First-principles data

- Mo3S2Se4, neutral V_Se (site 1 of 4) in a sheet, calculated in a cell of 27 atoms: EV93 (remark: doubtful) CBM depth below vacuum 3.89 eV
- SrScAgTe3(100) surface (P21/m, monoclinic), thickness t = 16.2 Å: r2SCAN VBM depth below vacuum 5.35 eV
- Ba2Pt3PdGe4 (P-4m2): HSE12s DOS within ~0.4 eV of E_F 0.447 states/eV per atom
- Sc4RhAu2Ag (R-3m), (11-20) surface, 4.7 Å film: HSE06 computed E_g 0.00 eV
- Sc4PdAu2Ga (R-3m, rhombohedral), In_Ga, 1 out of 4: PBEsol ΔE_sub 0.38 eV
- CsF2 (I4/mmm, tetragonal): HSE06 lattice parameter a 4.203 Å, c 17.43 Å
- anti-Ruddlesden–Popper Ca4As2O (I4/mmm, tetragonal): HSE06 computed E_g 1.97 eV
- hexagonal WSi2, Mo_Si, 1 out of 18: PBEsol computed HOMO-LUMO energy gap ΔE_HL 0.000 eV
- HgZn3Se3Te (P3m1), Bi substituting for Te, 1 in 4: vdW-DF2 (remark: doubtful: the moment doesn't fit the electron count, so bands are partly filled on this k-mesh) M_tot per cell 0.678 μB, highest spin moment of any atom 0.122 μB
- Cs2HgSnTe4(100) surface (I-42m, tetragonal), thickness t = 4.5 Å: SG4 (remark: doubtful: it includes the strain energy of another functional's geometry) E_surf 0.16 J/m^2
- CrRh3 (Pm-3m, cubic), Mo_Cr, 1 out of 8: r2SCAN ΔE_sub -0.42 eV
- wurtzite-derived CdGeN2(010) surface, thickness t = 10.3 Å: PBEsol CBM depth below vacuum 4.82 eV
- Sc4In2AlN7 (Imm2): HSE06 computed largest eigenvalue gap in the neighborhood of the Fermi level 2.410 eV, computed HOMO-LUMO energy gap ΔE_HL 2.410 eV
- Ti2ZrMoTe8, sheet: mBEEF vacuum work function 5.21 eV
- Ga4Si2TeSe (I-4, tetragonal): r2SCAN E_f -0.24 eV atom⁻¹
- Pt3Ni (I4/mmm): r2SCAN DOS within ~0.2 eV of E_F 1.268 states/eV per atom, Fermi-surface average of v_F 3.155 10⁵ m/s, spin polarization near E_F -40.40 %, highest spin moment of any atom 0.922 μB